Relaxed structures from a DFT study of the reaction GeCl3* → GeCl2* + Cl* (decomposition of an adsorbed fragment; the group's Cl moves to a surface Ge atom that is two bonds from its site, and its Ge atom bonds to a surface Ge atom that is two bonds from its site) at the two atoms of one dimer (Ge-GeCl3 and Ge-Cl) on otherwise clean Si(001)-2×1, with its top layer of Ge

They can include metastable forms and reference structures, such as a clean host or a free molecule. Learned potentials proposed many of the starting structures, and made any amorphous part.

A slab (Cl4Ge17H32Si96), relaxed in r2SCAN+rVV10 with the first 64 atoms held:
149
Lattice="15.3748 0 0 0 15.3748 0 0 0 25" pbc="T T F"
H 1.922 0.789 6
H 5.766 0.789 6
H 9.609 0.789 6
H 13.453 0.789 6
H 1.922 3.055 6
H 5.766 3.055 6
H 9.609 3.055 6
H 13.453 3.055 6
H 1.922 4.633 6
H 5.766 4.633 6
H 9.609 4.633 6
H 13.453 4.633 6
H 1.922 6.899 6
H 5.766 6.899 6
H 9.609 6.899 6
H 13.453 6.899 6
H 1.922 8.476 6
H 5.766 8.476 6
H 9.609 8.476 6
H 13.453 8.476 6
H 1.922 10.742 6
H 5.766 10.742 6
H 9.609 10.742 6
H 13.453 10.742 6
H 1.922 12.32 6
H 5.766 12.32 6
H 9.609 12.32 6
H 13.453 12.32 6
H 1.922 14.586 6
H 5.766 14.586 6
H 9.609 14.586 6
H 13.453 14.586 6
Si 1.922 1.922 6.968
Si 5.766 1.922 6.968
Si 9.609 1.922 6.968
Si 13.453 1.922 6.968
Si 1.922 5.766 6.968
Si 5.766 5.766 6.968
Si 9.609 5.766 6.968
Si 13.453 5.766 6.968
Si 1.922 9.609 6.968
Si 5.766 9.609 6.968
Si 9.609 9.609 6.968
Si 13.453 9.609 6.968
Si 1.922 13.453 6.968
Si 5.766 13.453 6.968
Si 9.609 13.453 6.968
Si 13.453 13.453 6.968
Si 0 1.922 8.327
Si 3.844 1.922 8.327
Si 7.687 1.922 8.327
Si 11.531 1.922 8.327
Si 0 5.766 8.327
Si 3.844 5.766 8.327
Si 7.687 5.766 8.327
Si 11.531 5.766 8.327
Si 0 9.609 8.327
Si 3.844 9.609 8.327
Si 7.687 9.609 8.327
Si 11.531 9.609 8.327
Si 0 13.453 8.327
Si 3.844 13.453 8.327
Si 7.687 13.453 8.327
Si 11.531 13.453 8.327
Si 15.326 0 9.681
Si 3.886 3.847 9.688
Si 7.666 3.845 9.686
Si 11.561 3.849 9.699
Si 15.352 3.842 9.69
Si 3.859 7.682 9.68
Si 7.648 7.684 9.682
Si 11.568 7.675 9.665
Si 15.345 7.686 9.675
Si 3.878 11.537 9.676
Si 7.662 11.535 9.674
Si 11.582 11.544 9.678
Si 15.356 11.536 9.685
Si 3.862 15.371 9.693
Si 7.651 15.372 9.697
Si 11.538 15.368 9.695
Si 9.62 7.656 10.932
Si 9.622 11.56 10.937
Si 1.898 0.005 10.966
Si 1.937 3.849 10.971
Si 9.602 3.859 10.992
Si 1.91 7.69 10.97
Si 1.936 11.535 10.967
Si 9.591 15.358 11.009
Si 13.433 0 11.116
Si 5.785 3.849 11.126
Si 13.463 3.836 11.13
Si 5.745 7.674 11.108
Si 13.453 7.681 11.094
Si 5.771 11.538 11.098
Si 13.471 11.549 11.121
Si 5.756 15.363 11.132
Si 9.692 9.608 12.17
Si 1.921 1.926 12.306
Si 9.641 1.93 12.31
Si 1.921 5.771 12.311
Si 9.583 5.785 12.337
Si 1.943 9.614 12.305
Si 1.904 13.458 12.301
Si 9.594 13.42 12.365
Si 5.74 1.916 12.512
Si 13.446 1.912 12.528
Si 5.751 5.773 12.539
Si 13.476 5.771 12.503
Si 5.74 9.609 12.464
Si 13.508 9.606 12.475
Si 5.744 13.436 12.538
Si 13.429 13.465 12.532
Si 7.832 9.578 13.524
Si 7.759 1.922 13.747
Si 11.466 5.736 13.748
Si 11.495 9.643 13.676
Si 0.071 1.794 13.795
Si 11.453 1.83 13.815
Si 3.76 2.061 13.81
Si 3.76 5.641 13.81
Si 7.742 5.804 13.845
Si 0.077 5.908 13.807
Si 0.093 9.476 13.79
Si 3.784 9.749 13.804
Si 3.742 13.323 13.798
Si 11.431 13.537 13.829
Si 0.054 13.597 13.793
Si 7.716 13.355 13.884
Ge 2.901 0.005 14.61
Ge 0.927 3.848 14.607
Ge 2.923 7.702 14.623
Ge 0.916 11.543 14.586
Ge 8.733 15.345 14.699
Ge 10.892 7.72 14.925
Ge 8.426 3.837 15.019
Ge 10.933 3.814 15.049
Ge 8.396 7.812 15.024
Ge 8.405 11.333 15.027
Ge 10.909 11.519 15.003
Ge 0.519 0.006 15.413
Ge 11.109 0.002 15.406
Ge 3.31 3.851 15.429
Ge 0.53 7.699 15.431
Ge 3.29 11.536 15.413
Ge 7.774 9.553 16.742
Cl 11.748 7.787 16.931
Cl 7.55 3.764 17.017
Cl 5.612 9.402 17.053
Cl 8.632 9.599 18.725

A slab (Cl4Ge17H32Si96), relaxed in r2SCAN+rVV10 with the first 64 atoms held:
149
Lattice="15.3748 0 0 0 15.3748 0 0 0 25" pbc="T T F"
H 1.922 0.789 6
H 5.766 0.789 6
H 9.609 0.789 6
H 13.453 0.789 6
H 1.922 3.055 6
H 5.766 3.055 6
H 9.609 3.055 6
H 13.453 3.055 6
H 1.922 4.633 6
H 5.766 4.633 6
H 9.609 4.633 6
H 13.453 4.633 6
H 1.922 6.899 6
H 5.766 6.899 6
H 9.609 6.899 6
H 13.453 6.899 6
H 1.922 8.476 6
H 5.766 8.476 6
H 9.609 8.476 6
H 13.453 8.476 6
H 1.922 10.742 6
H 5.766 10.742 6
H 9.609 10.742 6
H 13.453 10.742 6
H 1.922 12.32 6
H 5.766 12.32 6
H 9.609 12.32 6
H 13.453 12.32 6
H 1.922 14.586 6
H 5.766 14.586 6
H 9.609 14.586 6
H 13.453 14.586 6
Si 1.922 1.922 6.968
Si 5.766 1.922 6.968
Si 9.609 1.922 6.968
Si 13.453 1.922 6.968
Si 1.922 5.766 6.968
Si 5.766 5.766 6.968
Si 9.609 5.766 6.968
Si 13.453 5.766 6.968
Si 1.922 9.609 6.968
Si 5.766 9.609 6.968
Si 9.609 9.609 6.968
Si 13.453 9.609 6.968
Si 1.922 13.453 6.968
Si 5.766 13.453 6.968
Si 9.609 13.453 6.968
Si 13.453 13.453 6.968
Si 0 1.922 8.327
Si 3.844 1.922 8.327
Si 7.687 1.922 8.327
Si 11.531 1.922 8.327
Si 0 5.766 8.327
Si 3.844 5.766 8.327
Si 7.687 5.766 8.327
Si 11.531 5.766 8.327
Si 0 9.609 8.327
Si 3.844 9.609 8.327
Si 7.687 9.609 8.327
Si 11.531 9.609 8.327
Si 0 13.453 8.327
Si 3.844 13.453 8.327
Si 7.687 13.453 8.327
Si 11.531 13.453 8.327
Si 3.865 0.003 9.697
Si 7.644 0.003 9.697
Si 11.528 0.008 9.692
Si 15.319 0 9.688
Si 3.881 3.837 9.68
Si 7.661 3.84 9.667
Si 11.586 3.834 9.67
Si 15.361 3.842 9.682
Si 3.862 7.69 9.685
Si 7.656 7.69 9.684
Si 11.569 7.697 9.663
Si 15.335 7.688 9.688
Si 3.895 11.528 9.694
Si 7.671 11.531 9.686
Si 11.563 11.526 9.7
Si 15.359 11.53 9.69
Si 9.625 3.818 10.914
Si 9.629 7.719 10.933
Si 9.583 0.022 11.003
Si 1.937 3.84 10.967
Si 1.909 7.684 10.972
Si 1.944 11.524 10.973
Si 9.608 11.523 10.991
Si 1.897 15.369 10.965
Si 5.755 0.012 11.145
Si 13.414 -0.001 11.117
Si 5.776 3.831 11.102
Si 13.474 3.836 11.11
Si 5.755 7.7 11.112
Si 13.434 7.687 11.116
Si 5.796 11.534 11.135
Si 13.469 11.525 11.123
Si 9.688 5.76 12.158
Si 1.898 1.915 12.3
Si 9.551 1.964 12.334
Si 1.932 5.759 12.305
Si 1.93 9.603 12.315
Si 9.616 9.591 12.323
Si 1.922 13.448 12.307
Si 9.594 13.461 12.307
Si 13.418 1.918 12.53
Si 5.743 5.758 12.484
Si 13.456 5.756 12.521
Si 13.448 9.605 12.54
Si 5.78 13.459 12.549
Si 13.434 13.452 12.528
Si 5.768 1.942 12.567
Si 5.775 9.606 12.553
Si 7.838 5.78 13.529
Si 11.429 5.605 13.716
Si 0.045 1.776 13.792
Si 3.742 2.056 13.795
Si 11.409 2.114 13.785
Si 3.773 5.63 13.805
Si 0.076 5.887 13.79
Si 0.077 9.461 13.804
Si 7.787 9.588 13.82
Si 3.774 9.739 13.816
Si 11.44 9.713 13.794
Si 3.771 13.321 13.806
Si 11.438 13.291 13.802
Si 0.065 13.568 13.791
Si 7.793 13.564 13.799
Si 7.756 1.946 13.888
Ge 10.498 0.001 14.608
Ge 0.92 3.825 14.596
Ge 2.919 7.682 14.632
Ge 0.946 11.519 14.612
Ge 2.889 15.373 14.609
Ge 10.867 7.646 14.939
Ge 8.515 4.01 15.054
Ge 8.389 7.563 15.074
Ge 8.523 11.577 15.055
Ge 8.173 0.02 15.434
Ge 3.289 3.839 15.422
Ge 0.526 7.67 15.436
Ge 3.324 11.535 15.438
Ge 0.507 15.361 15.416
Ge 11.032 3.9 15.504
Ge 11.031 11.51 15.506
Ge 7.728 5.782 16.734
Cl 11.745 7.576 16.933
Cl 7.394 11.545 16.94
Cl 5.56 6.011 17.012
Cl 8.552 5.811 18.733

A slab (Cl4Ge17H32Si96), relaxed in r2SCAN+rVV10 with the first 64 atoms held:
149
Lattice="15.3748 0 0 0 15.3748 0 0 0 25" pbc="T T F"
H 1.922 0.789 6
H 5.766 0.789 6
H 9.609 0.789 6
H 13.453 0.789 6
H 1.922 3.055 6
H 5.766 3.055 6
H 9.609 3.055 6
H 13.453 3.055 6
H 1.922 4.633 6
H 5.766 4.633 6
H 9.609 4.633 6
H 13.453 4.633 6
H 1.922 6.899 6
H 5.766 6.899 6
H 9.609 6.899 6
H 13.453 6.899 6
H 1.922 8.476 6
H 5.766 8.476 6
H 9.609 8.476 6
H 13.453 8.476 6
H 1.922 10.742 6
H 5.766 10.742 6
H 9.609 10.742 6
H 13.453 10.742 6
H 1.922 12.32 6
H 5.766 12.32 6
H 9.609 12.32 6
H 13.453 12.32 6
H 1.922 14.586 6
H 5.766 14.586 6
H 9.609 14.586 6
H 13.453 14.586 6
Si 1.922 1.922 6.968
Si 5.766 1.922 6.968
Si 9.609 1.922 6.968
Si 13.453 1.922 6.968
Si 1.922 5.766 6.968
Si 5.766 5.766 6.968
Si 9.609 5.766 6.968
Si 13.453 5.766 6.968
Si 1.922 9.609 6.968
Si 5.766 9.609 6.968
Si 9.609 9.609 6.968
Si 13.453 9.609 6.968
Si 1.922 13.453 6.968
Si 5.766 13.453 6.968
Si 9.609 13.453 6.968
Si 13.453 13.453 6.968
Si 0 1.922 8.327
Si 3.844 1.922 8.327
Si 7.687 1.922 8.327
Si 11.531 1.922 8.327
Si 0 5.766 8.327
Si 3.844 5.766 8.327
Si 7.687 5.766 8.327
Si 11.531 5.766 8.327
Si 0 9.609 8.327
Si 3.844 9.609 8.327
Si 7.687 9.609 8.327
Si 11.531 9.609 8.327
Si 0 13.453 8.327
Si 3.844 13.453 8.327
Si 7.687 13.453 8.327
Si 11.531 13.453 8.327
Si 7.635 -0.001 9.693
Si 15.324 0.002 9.682
Si 3.89 3.846 9.691
Si 7.668 3.842 9.688
Si 11.565 3.848 9.7
Si 15.355 3.843 9.687
Si 3.856 7.681 9.68
Si 7.646 7.685 9.682
Si 11.567 7.675 9.668
Si 15.337 7.684 9.681
Si 3.886 11.538 9.679
Si 7.666 11.534 9.675
Si 11.59 11.542 9.671
Si 15.369 11.535 9.68
Si 3.863 15.372 9.694
Si 11.528 15.371 9.695
Si 9.615 7.656 10.934
Si 9.636 11.554 10.928
Si 1.897 0.006 10.964
Si 9.607 3.848 10.994
Si 1.938 3.851 10.97
Si 1.906 7.692 10.97
Si 1.944 11.537 10.969
Si 9.57 15.356 11
Si 13.424 0.01 11.111
Si 5.79 3.843 11.131
Si 13.469 3.844 11.127
Si 5.743 7.677 11.106
Si 13.445 7.671 11.109
Si 5.778 11.549 11.107
Si 13.482 11.538 11.105
Si 5.749 15.366 11.144
Si 9.698 9.608 12.177
Si 1.917 1.927 12.302
Si 9.6 1.915 12.329
Si 1.914 5.772 12.311
Si 9.601 5.778 12.334
Si 1.946 9.616 12.305
Si 9.536 13.419 12.335
Si 1.908 13.463 12.303
Si 5.759 1.924 12.533
Si 13.448 1.92 12.526
Si 5.748 5.771 12.532
Si 13.446 5.76 12.529
Si 5.742 9.611 12.46
Si 13.514 9.608 12.477
Si 13.464 13.462 12.496
Si 5.769 13.442 12.557
Si 7.83 9.606 13.526
Si 11.504 9.608 13.686
Si 11.445 13.443 13.734
Si 0.072 1.798 13.799
Si 7.752 1.789 13.824
Si 3.759 2.057 13.802
Si 11.456 2.059 13.822
Si 3.757 5.644 13.807
Si 11.434 5.64 13.79
Si 0.068 5.906 13.808
Si 0.098 9.476 13.794
Si 3.786 9.749 13.804
Si 3.752 13.327 13.796
Si 0.062 13.594 13.8
Si 7.732 5.821 13.851
Si 7.747 13.508 13.9
Ge 2.9 0.003 14.609
Ge 0.929 3.852 14.61
Ge 2.92 7.704 14.622
Ge 0.922 11.539 14.594
Ge 10.525 0.048 14.652
Ge 8.681 3.8 14.677
Ge 10.915 7.67 14.922
Ge 8.422 7.835 15.012
Ge 8.308 11.398 15.021
Ge 10.815 11.496 14.965
Ge 0.517 0.008 15.418
Ge 3.31 3.848 15.42
Ge 11.065 3.861 15.438
Ge 0.527 7.697 15.433
Ge 3.298 11.539 15.412
Ge 8.157 15.365 15.45
Ge 7.783 9.568 16.735
Cl 11.74 7.701 16.939
Cl 5.615 9.372 17.013
Cl 11.71 11.565 16.95
Cl 8.6 9.589 18.732

A slab (Cl4Ge17H32Si96), relaxed in r2SCAN+rVV10 with the first 64 atoms held:
149
Lattice="15.3748 0 0 0 15.3748 0 0 0 25" pbc="T T F"
H 1.922 0.789 6
H 5.766 0.789 6
H 9.609 0.789 6
H 13.453 0.789 6
H 1.922 3.055 6
H 5.766 3.055 6
H 9.609 3.055 6
H 13.453 3.055 6
H 1.922 4.633 6
H 5.766 4.633 6
H 9.609 4.633 6
H 13.453 4.633 6
H 1.922 6.899 6
H 5.766 6.899 6
H 9.609 6.899 6
H 13.453 6.899 6
H 1.922 8.476 6
H 5.766 8.476 6
H 9.609 8.476 6
H 13.453 8.476 6
H 1.922 10.742 6
H 5.766 10.742 6
H 9.609 10.742 6
H 13.453 10.742 6
H 1.922 12.32 6
H 5.766 12.32 6
H 9.609 12.32 6
H 13.453 12.32 6
H 1.922 14.586 6
H 5.766 14.586 6
H 9.609 14.586 6
H 13.453 14.586 6
Si 1.922 1.922 6.968
Si 5.766 1.922 6.968
Si 9.609 1.922 6.968
Si 13.453 1.922 6.968
Si 1.922 5.766 6.968
Si 5.766 5.766 6.968
Si 9.609 5.766 6.968
Si 13.453 5.766 6.968
Si 1.922 9.609 6.968
Si 5.766 9.609 6.968
Si 9.609 9.609 6.968
Si 13.453 9.609 6.968
Si 1.922 13.453 6.968
Si 5.766 13.453 6.968
Si 9.609 13.453 6.968
Si 13.453 13.453 6.968
Si 0 1.922 8.327
Si 3.844 1.922 8.327
Si 7.687 1.922 8.327
Si 11.531 1.922 8.327
Si 0 5.766 8.327
Si 3.844 5.766 8.327
Si 7.687 5.766 8.327
Si 11.531 5.766 8.327
Si 0 9.609 8.327
Si 3.844 9.609 8.327
Si 7.687 9.609 8.327
Si 11.531 9.609 8.327
Si 0 13.453 8.327
Si 3.844 13.453 8.327
Si 7.687 13.453 8.327
Si 11.531 13.453 8.327
Si 7.634 0 9.693
Si 15.323 0.003 9.682
Si 3.891 3.846 9.691
Si 7.669 3.842 9.689
Si 11.565 3.848 9.7
Si 15.356 3.844 9.688
Si 3.856 7.682 9.681
Si 7.646 7.685 9.682
Si 11.567 7.675 9.668
Si 15.337 7.684 9.681
Si 3.886 11.538 9.679
Si 7.666 11.534 9.675
Si 11.59 11.541 9.671
Si 15.369 11.534 9.68
Si 3.862 15.373 9.694
Si 11.527 15.371 9.695
Si 9.616 7.658 10.934
Si 9.636 11.553 10.928
Si 1.896 0.006 10.964
Si 9.608 3.849 10.995
Si 1.939 3.851 10.97
Si 1.906 7.692 10.97
Si 1.944 11.537 10.969
Si 9.568 15.357 10.999
Si 13.423 0.01 11.111
Si 5.791 3.843 11.132
Si 13.47 3.845 11.127
Si 5.743 7.677 11.107
Si 13.444 7.672 11.109
Si 5.778 11.549 11.107
Si 13.482 11.538 11.105
Si 5.748 15.366 11.145
Si 9.698 9.608 12.178
Si 1.917 1.927 12.302
Si 9.599 1.915 12.329
Si 1.915 5.772 12.31
Si 9.602 5.78 12.334
Si 1.945 9.616 12.306
Si 9.535 13.42 12.335
Si 1.907 13.462 12.302
Si 5.759 1.923 12.534
Si 13.448 1.921 12.525
Si 5.749 5.771 12.533
Si 13.447 5.761 12.529
Si 5.742 9.612 12.46
Si 13.514 9.607 12.477
Si 13.463 13.462 12.496
Si 5.768 13.442 12.557
Si 7.829 9.605 13.526
Si 11.504 9.608 13.687
Si 11.444 13.443 13.734
Si 0.071 1.797 13.798
Si 7.75 1.786 13.826
Si 3.759 2.058 13.803
Si 11.457 2.059 13.822
Si 3.757 5.646 13.806
Si 11.435 5.643 13.79
Si 0.069 5.906 13.807
Si 0.097 9.475 13.794
Si 3.787 9.752 13.804
Si 3.751 13.329 13.795
Si 0.061 13.593 13.799
Si 7.734 5.82 13.85
Si 7.746 13.506 13.9
Ge 2.897 0.005 14.608
Ge 0.929 3.852 14.609
Ge 2.922 7.707 14.622
Ge 0.921 11.539 14.593
Ge 10.526 0.048 14.653
Ge 8.681 3.797 14.676
Ge 10.915 7.67 14.924
Ge 8.422 7.833 15.012
Ge 8.307 11.396 15.022
Ge 10.813 11.496 14.965
Ge 0.514 0.007 15.417
Ge 3.31 3.85 15.419
Ge 11.065 3.862 15.435
Ge 0.528 7.697 15.433
Ge 3.296 11.542 15.411
Ge 8.158 15.362 15.451
Ge 7.782 9.566 16.735
Cl 11.733 7.702 16.943
Cl 5.612 9.369 17.003
Cl 11.7 11.564 16.954
Cl 8.588 9.588 18.737
